Calculated properties

formula; symmetry; functional; remark; result
hexagonal ZnO(11-20) deposited on cubic LiBr(100); -; r²SCAN+rVV10 with HSE06 band edges; -; "band offset VBM(ZnO) − VBM(LiBr) 0.0551 eV; band offset CBM(ZnO) − CBM(LiBr) -3.56 eV"
ferroelectric orthorhombic HfO2(100)/monoclinic LuNbO4(010) junction; -; r²SCAN+rVV10; -; "W_sep 2.42 J m⁻²; minimum interfacial distance 2.21 Å; interface dipole potential 0.455 eV"
rhombohedral Tl2O(0001)/rhombohedral KErS2(0001) junction; -; r²SCAN+rVV10; -; "W_sep 0.233 J m⁻²; minimum interfacial distance 3.42 Å; interface dipole potential 2.00 eV"
monoclinic Al2O3(100)/monoclinic Ga2O3(100) junction; -; r²SCAN+rVV10; -; "W_sep 2.05 J m⁻²; minimum interfacial distance 1.92 Å; interface dipole potential 0.156 eV"
orthorhombic SrSi6N8(100)/TiO2(100) (P4_2/mnm) junction; -; r²SCAN+rVV10; -; "W_sep 2.98 J m⁻²; minimum interfacial distance 1.62 Å; interface dipole potential -0.113 eV"
cubic ScN(100) deposited on tetragonal GeO2(100), lattice match 2; -; r²SCAN+rVV10 with HSE06 band edges; -; "band offset VBM(ScN) − VBM(GeO2) 3.78 eV; band offset CBM(ScN) − CBM(GeO2) 0.955 eV"
interface of AlxGa1−xN (x = 0.1875) with InxGa1−xN (x = 0.125) (substrate: GaN(0001)); -; HSE06+SOC; -; "band offset CBM(In0.125Ga0.875N) − CBM(Al0.1875Ga0.8125N) -0.547 eV; calculated band gap of Al0.1875Ga0.8125N 3.57 eV; calculated band gap of In0.125Ga0.875N 2.75 eV"
tetragonal HgCdTe2(100) [zincblende (110)] deposited on tetragonal Ca4As2O(001), lattice match 2; -; r²SCAN+rVV10 with HSE06 band edges; -; "band offset VBM(HgCdTe2) − VBM(Ca4As2O) 0.384 eV; band offset CBM(HgCdTe2) − CBM(Ca4As2O) -1.04 eV"
bcc W(110)/hexagonal BaAgSb(11-20) junction, lattice match 2; -; r²SCAN+rVV10; this method failed a lab check: work of separation; W_sep 2.14 J m⁻²
P3m1 CuScS2(11-20) on F-43m LiAlSi(110); -; r²SCAN+rVV10; -; "W_sep 0.887 J m⁻²; minimum interfacial distance 2.33 Å; interface dipole potential 0.419 eV"
Ta3SiN; Cmcm; r2SCAN; -; E_f -0.8 eV per atom
YF3(010) with a Cd(0001) overlayer; -; r²SCAN+rVV10; -; vertical distance across the interface 3.01 Å
a-Ta0.7La0.3O1.34N0.57/4H-SiC heterojunction; -; dielectric-dependent PBE0; a learned potential made the glass; calculated insulator band gap 4.03 eV
2D heterostructure MoxW1−xSe2 (x = 0.25)/PtTeSe; -; r²SCAN+rVV10 with HSE06 band edges; -; band offset CBM(Mo0.25W0.75Se2) − CBM(PtTeSe) 0.868 eV
hcp Os(10-10)/tetragonal BaAl2Te4(100) junction; -; r²SCAN+rVV10; -; "minimum interfacial distance 2.49 Å; interface dipole potential 0.718 eV"
Ta3Zn on amorphous Al2O3; -; r2SCAN; "a learned potential made the glass; this method failed a lab check: effective work function on HfO₂"; gate electrode EWF 3.92 eV
MgLa3N; Pm-3m; r2SCAN; -; "density 5.43 g/cc; energy relative to competing phases -37 meV atom⁻¹; atomization energy per atom 4.37 eV per atom; density of states at the Fermi energy 0.86 per eV per atom"
F-43m BP(100) on P3121 Te(10-10); -; r²SCAN+rVV10 with HSE06 band edges; -; "band offset VBM(BP) − VBM(Te) -0.993 eV; band offset CBM(BP) − CBM(Te) 0.546 eV"
perovskite YScO3(001) deposited on rhombohedral Ba2NF(10-14); -; r²SCAN+rVV10 with HSE06 band edges; -; "band offset VBM(YScO3) − VBM(Ba2NF) -1.89 eV; band offset CBM(YScO3) − CBM(Ba2NF) 2.58 eV"
HfO2(010) (Pbca)/brownmillerite-type Ca2Al2O5(010) junction; -; r²SCAN+rVV10; -; "W_sep 2.80 J m⁻²; minimum interfacial distance 1.76 Å; interface dipole potential 0.994 eV"
trigonal BaMg2P2(0001) deposited on trigonal Pr2O3(0001), lattice match 2; -; r²SCAN+rVV10 with HSE06 band edges; 4f levels left out; "band offset VBM(BaMg2P2) − VBM(Pr2O3) 2.20 eV; band offset CBM(BaMg2P2) − CBM(Pr2O3) -1.24 eV"
tetragonal VNi3(001)/tetragonal NaMgAs(001) junction; -; r²SCAN+rVV10; this method failed a lab check: work of separation; W_sep 0.883 J m⁻²
interface of ZnxCd1−xS (x = 0.375) with AlP1−xSbx (x = 0.25) (substrate: GaAs(110)); -; HSE06+SOC; this method failed a lab check: barrier for electrons; band offset CBM(AlP0.75Sb0.25) − CBM(Zn0.375Cd0.625S) 0.408 eV
interface of β-(InxGa1−x)2O3 (x = 0.25) with β-(InxGa1−x)2O3 (x = 0.125) (substrate: β-Al0.25In0.25Ga1.5O3(001)); -; a dielectric-dependent hybrid+SOC; this method failed a lab check: barrier for holes; band offset VBM(β-In0.5Ga1.5O3) − VBM(β-In0.25Ga1.75O3) 0.0544 eV